Calculated properties

r²SCAN-D4//rev-vdW-DF2 gives solid Hf2(NMe2)8 (molecular solid, C2/c, 2 f.u. per primitive cell) (remark: the same calculation in rev-vdW-DF2 missed its lab check on differences between like compounds; melting and decomposition are ignored; this method overstates metal-organics' vapor pressures, on average over tenfold; a very soft mode may overstate the entropy and pressure) a log10 of the vapor pressure in Pa (-50 °C) of -0.9, a log10 of the vapor pressure in Pa (0 °C) of 3.0, a log10 of the vapor pressure in Pa (25 °C) of 4.4, a log10 of the vapor pressure in Pa (50 °C) of 5.7 and a sublimation temperature at a vapor pressure of 1 Torr of 260 K.

r²SCAN+rVV10//rev-vdW-DF2 predicts that solid Pb(Me)4 (molecular crystal, space group Pa-3, 8 formula units per primitive cell) (remark: the same calculation in rev-vdW-DF2 missed its lab check on differences between like compounds; melting and decomposition are ignored; the crystal has an imaginary mode) has a log10 of the vapor pressure in Pa (-125 °C) of -3.8, a log10 of the vapor pressure in Pa (-75 °C) of 0.9, a log10 of the vapor pressure in Pa (-25 °C) of 3.6, a log10 of the vapor pressure in Pa (25 °C) of 5.4 and a sublimation temperature at a vapor pressure of 1 Torr of 218 K.

r²SCAN-D4//rev-vdW-DF2 gives solid C3H6Cl6Ge3 (SMILES [Cl][Ge]1([Cl])[CH2][Ge]([Cl])([Cl])[CH2][Ge]([Cl])([Cl])[CH2]1) (molecular solid, P$\bar{1}$, 2 f.u. per primitive cell, assumed isostructural with the silicon analogue) (remark: the same calculation in rev-vdW-DF2 missed its lab check on differences between like compounds; melting and decomposition are ignored) a log10 of the vapor pressure in Pa (25 °C) of -0.7, a log10 of the vapor pressure in Pa (75 °C) of 1.8, a log10 of the vapor pressure in Pa (125 °C) of 3.6, a log10 of the vapor pressure in Pa (175 °C) of 5.0 and a sublimation temperature at a vapor pressure of 1 Torr of 357 K.

r²SCAN+rVV10//rev-vdW-DF2 predicts that solid C9H27PSi3 (SMILES C[Si](C)(C)P([Si](C)(C)C)[Si](C)(C)C) (molecular solid, P21/c, 4 f.u. per primitive cell) (remark: the same calculation in rev-vdW-DF2 missed its lab check on differences between like compounds; melting and decomposition are ignored) has a log10 of the vapor pressure in Pa (25 °C) of 0.5, a log10 of the vapor pressure in Pa (75 °C) of 2.6, a log10 of the vapor pressure in Pa (125 °C) of 4.3 and a sublimation temperature at a vapor pressure of 1 Torr of 335 K.

r²SCAN+rVV10//rev-vdW-DF2 gives solid-phase Mn(SiCl$_3$)(CO)$_5$ (molecular solid, P21/c, 8 f.u. per primitive cell) (remark: the same calculation in rev-vdW-DF2 missed its lab check on differences between like compounds; melting and decomposition are ignored; a very soft mode may overstate the entropy and pressure) a log10 of the vapor pressure in Pa (-25 °C) of -3.0, a log10 of the vapor pressure in Pa (25 °C) of 0.3, a log10 of the vapor pressure in Pa (75 °C) of 2.5 and a sublimation temperature at a vapor pressure of 1 Torr of 338 K.

PBE0-D4//rev-vdW-DF2 predicts that solid Ga(dmap)2(Me) (molecular solid, P$\bar{1}$, 2 f.u. per primitive cell) (remark: the same calculation in rev-vdW-DF2 missed its lab check on differences between like compounds; melting and decomposition are ignored; this method overstates metal-organics' vapor pressures, on average over tenfold) has a log10 of the vapor pressure in Pa (25 °C) of 0.8, a log10 of the vapor pressure in Pa (50 °C) of 2.1, a log10 of the vapor pressure in Pa (100 °C) of 4.0, a log10 of the vapor pressure in Pa (150 °C) of 5.5 and a sublimation temperature at a vapor pressure of 1 Torr of 324 K.

r²SCAN+rVV10//rev-vdW-DF2 gives solid-phase Zr(BH$_4$)$_4$ (P$\bar{4}$3m molecular crystal with 1 formula unit in the primitive unit cell) (remark: the same calculation in rev-vdW-DF2 missed its lab check on differences between like compounds; melting and decomposition are ignored; the crystal has an imaginary mode) a log10 of the vapor pressure in Pa (-25 °C) of 2.6, a log10 of the vapor pressure in Pa (25 °C) of 4.3, a log10 of the vapor pressure in Pa (75 °C) of 5.6 and a sublimation temperature at a vapor pressure of 1 Torr of 238 K.

r²SCAN+rVV10//rev-vdW-DF2 gives solid-phase Nb$_4$F$_{20}$ (C2/m molecular crystal with 1 formula unit in the primitive unit cell) (remark: the same calculation in rev-vdW-DF2 missed its lab check on differences between like compounds; melting and decomposition are ignored) a log10 of the vapor pressure in Pa (-25 °C) of -7.7, a log10 of the vapor pressure in Pa (25 °C) of -4.0, a log10 of the vapor pressure in Pa (75 °C) of -1.3 and a sublimation temperature at a vapor pressure of 1 Torr of 444 K.